Calculated properties

a 6-layer stack of WS2 in AbA BcB CaC BcB CaC BcB stacking, sites lettered from the bottom, anions in capitals by optB86b-vdW (remark: not checked against measurements) => a (constrained to the monolayer lattice constant a_ML) 3.168 Å, electrostatic potential difference (vacuum above minus vacuum below) -57.6 mV, P_2D (out of plane, positive upward) -0.510 pC/m